DFT results

r2SCAN predicts that the (11-20) surface of KLi2LuSb2 [P-3m1] (4.6 Å film) has a surface energy σ of 0.5 J/m².
HSE06 predicts that Ga on the Sn site (GaSn) in MgPbSnSe3 [P3m1] (1 in every 4 substituted) (remark: doubtful: the moment doesn't fit the electron count, so bands are partly filled on this k-mesh) has a theoretical E_LUMO − E_HOMO of 0.000 eV, a total magnetization of the cell of 0.750 μB and a largest atomic spin magnetic moment of 0.193 μB.
LDA gives the (11-20) face of BaAgSi [P63/mmc] (4.4-Å-thick slab) (remark: doubtful: it includes the strain energy of another functional's geometry) a surface energy σ of 1.0 J/m².
rVV10 gives Te2As2S [C2/m] a volume of 27 Å3/atom.
rev-vdW-DF2 predicts that a neutral Sb vacancy (site 2 of 2) in ScBiSb2Te6 [Cm] (30-atom cell) has a theoretical max. energy gap near EF of 0.769 eV and a theoretical E_LUMO − E_HOMO of 0.000 eV.
PBEsol predicts that a sheet of PtSSe [Pm] (2 layers) has an ionization potential (IP) of 5.3 eV.
EAM (force field) predicts that Pd7Ag6 [R-3m] has a lowest zone-centre optic mode frequency (negative when imaginary) of 37.90 cm-1.
r²SCAN+D3(BJ) predicts that a 2D form of TiS3 [Cmcm] (layer count 3) has a cleavage energy Ecl of 0.4 J/m².
r²SCAN+D3(BJ) gives Ag4Cu [P4/nmm] a volume of 16 Å3/atom.
r²SCAN+rVV10 predicts that Cr on the Pt site (CrPt) (next to 5 Se and 1 Te) in ordered PtSe1.5Te0.5 [C2/m] (1 in every 12 substituted) has an a of 12.44 Å, a unit cell dimension b of 3.808 Å, a length of lattice vector c of 12.47 Å, a ⟨dNN⟩ (dopant site, 6-fold coordination) of 2.572 Å and a change in average atomic volume of 0.722 %.
WC predicts that Ag on the Nb site (AgNb) in NbS [P-3m1] (1 in every 18 substituted) has a density of states within about 0.4 eV of the Fermi energy of 0.574 states/eV per atom.
MVS gives the neutral N interstitial (N_i) in K2ZrTaO6 [Fm-3m] (cell size N_atoms = 30) a density of states within about 0.4 eV of the Fermi energy of 0.073 states/eV per atom.